formula  space group  case  theory  electronic density of states near the Fermi level (within about 0.2 eV) [states/eV per atom]
NiSiAs  F$\bar{4}$3m, No. 216  (110) face, 9.9 Å slab  DFT-PBEsol  0.456
L12 HfRh$_{3}$  -  (111) face, 9.1 Å slab  DFT-PBE  1.039